Calculated properties

hafnon (hafnium orthosilicate), B(Si)–Si(Hf) complex, most stable configuration of each charge state
functional: r²SCAN
remark: the supercell may bias an open shell's anisotropy; not checked against measurements
rate of change of the formation energy with equibiaxial tensile strain in (001), charge -2, Fermi level at the top of the valence band: 68 meV/%
rate of change of the formation energy with uniaxial-stress tensile strain along [100], q = -2, Fermi energy at the valence band edge, lowest value over orientations: -12 meV/%
max ∂E_form/∂ε for [100] uniaxial stress, tension positive, maximum taken over orientations, charge state q = -2, ε_F = VBM: 77 meV/%

CH3C(CH2)NCH2 adsorbed on Ni/Si-terminated NiSi(010) (axes b < a < c)
functional: detailed balance with unit sticking on r2SCAN+rVV10//rev-vdW-DF2
remark: the same calculation in rev-vdW-DF2 missed its lab check on binding energies
log10 k_des (s⁻¹) at 200 °C: -22.6
log10 k_des (s⁻¹) at 300 °C: -15.3
log10 k_des (s⁻¹) at 400 °C: -10.2

H2 adsorbed on the mixed aluminum/cobalt-terminated (110) face of CoAl already covered with 3.3 N(CH3)2 species per square nanometer, A = 0.91 nm²
functional: rev-vdW-DF2
remark: this method missed its lab check on clean surfaces
chemisorption or physisorption energy (negative if bound): -0.09 eV

bare monoclinic HfO2(001), O atom (bonded to H and O; donating an H bond to O) of intact adsorbed H2O2, coverage 0.95 per nm²
functional: PBEsol ΔSCF on r2SCAN+rVV10 geometries
remark: not checked against measurements; the surface is metastable, as it has a lower form; at best metastable, as a reacted form is lower; a bond of the surface opens; less sure, as electrons probably drifted into a level that the hole pulls down
O 1s CLS vs. gaseous H2O2 (O site bonded to H and O): -1.81 eV

(0001) face of beta-Si3N4 carrying 6.0 OH and 6.0 NH groups per square nanometer, etch step (*N)Si(OH)3 + H2O(g) → *NH + Si(OH)4(g) (H2O breaking the last Si-N back bond; once the site has reacted with 2 H2O), in-plane cell area of 1.50 nm²
functional: transition-state theory on HSE06-D3(BJ)//r2SCAN+rVV10
remark: r2SCAN+rVV10 missed its lab check on barriers; the reference surface relaxed to a lower form; the surface is metastable, as it has a lower form
log10 of the reaction rate per free site in s⁻¹ from the gas phase at 1 Torr and 25 °C: -21.2
log10 of the reaction rate per free site in s⁻¹ from the gas phase at 1 Torr and 250 °C: -11.5
log10 of the reaction rate per free site in s⁻¹ from the gas phase at 1 Torr and 600 °C: -6.2
log₁₀[k(25 °C)/s⁻¹] for reaction from the adsorbed complex: -19.9
log₁₀[k(250 °C)/s⁻¹] for reaction from the adsorbed complex: -6.1
log₁₀[k(600 °C)/s⁻¹] for reaction from the adsorbed complex: 1.3

bare RuAl(110), ordered monolayer of the carboxylic acid C11H5F17O2 (R-COOH → RCOO* + ½ H2, R = 1H,1H,2H,2H-perfluorodecyl), 2.66 molecules per nm², 1 per cell
functional: optB88-vdW on rev-vdW-DF2 geometries
remark: not checked against measurements; r2SCAN+rVV10's magnetism here may be an artefact
average reaction energy per adsorbate (uncoated surface and gas as reference, negative = favourable): -2.54 eV

the gas-phase ligand exchange Ta((CH3)3CN)(N(CH3)2)3 + BH3 → TaH((CH3)3CN)(N(CH3)2)2 + BH2N(CH3)2
functional: transition-state theory with Eckart tunneling on PW6B95-D3(BJ)//ωB97X-D3(BJ)
remark: not checked against measurements; in ωB97M-V at 300 °C it's limited by collisions, so only an upper bound; overstated, as the saddle lies below the reactants
log₁₀ of the rate coefficient in cm³ molecule⁻¹ s⁻¹ at 100 °C in the high-pressure limit: -9.2
log₁₀ of the rate coefficient in cm³ molecule⁻¹ s⁻¹ at 200 °C in the high-pressure limit: -9.2
log₁₀ of the rate coefficient in cm³ molecule⁻¹ s⁻¹ at 300 °C in the high-pressure limit: -9.1
log₁₀ of the rate coefficient in cm³ molecule⁻¹ s⁻¹ at 400 °C in the high-pressure limit: -9.1

subsurface N_i beneath Co/Si-terminated CoSi(100), adsorbate density 5.1 N nm⁻² (4/cell), lowest-energy position of the weakest-bound atom for depths from 2.15 to 4.3 Å, remaining adsorbates on the surface
functional: rev-vdW-DF2
maximum host displacement Δr_max due to all N atoms in the cell: 0.49 angstrom
N-induced host strain energy (supercell total for all N atoms): 2.37 eV

BAs (F-43m) with Ge on 1.56% of the B sites (5.7×10²⁰ cm⁻³), periodic array of neutral dopants, at the undoped r2SCAN lattice
functional: r²SCAN
remark: not checked against measurements
change in Fermi level penetration into the conduction band caused by the spin–orbit interaction (undoped host, rigid-band model, matched electron concentration): -0.001 eV

SiH2CH3 adsorbed on Si-terminated IrSi(011) (axes b < a < c) precovered with 4.4 PF3 per nm², 1.57 nm² cell
functional: optB88-vdW//rev-vdW-DF2
remark: the same calculation in rev-vdW-DF2 missed its lab check on clean surfaces
reaction energy to form it from the gases CH4, SiH4 and H2: -0.26 eV
adsorption energy difference from the bare surface (positive if weaker): 0.93 eV

α-cristobalite SiO2(101) with 4.9 Cl per nm², etch step (*O)SiCl3 + HCl(g) + H2O(g) → *OH + H2O(g) + SiCl4(g) (HCl breaking the last Si-O back bond, with H2O as the proton's relay; once the site has reacted with 2 HCl), 1.63 nm² cell
functional: HSE06-D3(BJ)//r2SCAN+rVV10 with a CCSD(T) cluster correction
remark: not checked against measurements
coadsorption energy E_coads of both reactant molecules (negative = bound): -0.55 eV
relative energy of the separated products (separated reactants = 0): 0.55 eV
energy of reaction from infinitely separated reactants to surface-bound products prior to desorption: -0.52 eV
energy cost of releasing both volatile products from the surface into the gas phase: 1.07 eV

Ge–O bond cleavage in Ge(OH)3-OSiH3 (a cluster model of SiGe oxide) by H3PO4 in aqueous solution, 6 additional explicit H₂O, etchant at 1 mol L⁻¹, associative reaction path
functional: ωB97M-V/SMD//B3LYP-D4
remark: this method missed its lab check
ΔG_RC relative to isolated reactants (T = 25 °C): 23.2 kJ mol⁻¹
ΔG_TS1 relative to the sum of the isolated reactants (Ge–O bond making, T = 25 °C): 45.6 kJ mol⁻¹
free energy of intermediate 1 (adduct) at 25 °C with respect to the separated reactants: 24.8 kJ mol⁻¹
relative free energy of the second transition structure (H transfer) at 25 °C, with the sum of the isolated reactants set to zero: 46.0 kJ mol⁻¹
Gibbs free energy of the second intermediate (adduct) relative to the separated reactants at 25 °C: 44.7 kJ mol⁻¹
ΔG‡ for Ge-O bond cleavage via TS3 measured from the separated reactants at 25 °C: 51.0 kJ mol⁻¹

Ge–Ge bond scission in Ge(GeH3)3-GeH3 (Ge cluster model) by aqueous OH⁻ in the presence of N(CH3)4⁺, reactants plus 3 explicit H2O, preformed etchant complex conc. 1 M, direct non-adduct route
functional: r2SCAN-D4/SMD//B3LYP-D4
remark: this method missed its lab check; the change with temperature is unreliable; ωB97M-V's barriers for Ge and SiGe are far above those from measured etch rates
log10 of the per-bond transition state theory rate in s⁻¹ at 80 °C with 1 M preformed etchant complex: -4.2

clean GaAs (111)A substrate with the (2×2) surface structure, reaction AsH3(g) → AsH2* + H* (dissociative adsorption; AsH2 goes to the Ga atom and H to the As atom) at two bonded surface atoms (bare Ga and bare As), surface supercell of 1.66 nm²
functional: r2SCAN+rVV10
remark: not checked against measurements
adsorption energy of the reactant before it reacts (negative values mean binding): -0.42 eV
overall reaction energy, from the separated reactants to the product: -0.51 eV

H-decorated V_O near the interface between amorphous SiO2 and monolayer MoS2, 1.8 angstroms inside the SiO2 (amorphous) from interface 1
functional: r2SCAN+rVV10
remark: one site in one model; this method missed its lab check
Si–H interatomic distance, q = +1: 1.471 angstrom
harmonic Si-H bond-stretching frequency, q = +1: 2282 cm^-1
anharmonic ν(Si-H), q = +1: 2216 cm^-1
harmonic Si-D bond-stretching wavenumber, charge state q = +1: 1642 cm^-1
anharmonic Si-D LVM wavenumber, q = +1: 1608 cm^-1

In-Ga-Zn oxide (amorphous, 1:4:1 metal atomic ratio), O atom (of a hydroxyl; neighbours Ga at 1.93 Å (which has 4 O), Zn at 1.95 Å (4 O); H at 0.981 Å; 0.98 Å from the defect) at an O vacancy holding two H (charge +2; as one H on metal and a hydroxyl; the missing O was bonded to 2 Ga and 1 Zn; nearest metals Ga at 1.9 Å, Ga at 2.2 Å, Zn at 2.6 Å, Ga at 3.0 Å and Ga at 3.6 Å)
functional: r²SCAN
remark: such values missed their lab check; a learned potential made the glass; the sign means little, as η is near 1
¹⁷O quadrupolar coupling constant C_Q: 5.69 MHz
quadrupolar asymmetry parameter η_Q: 0.94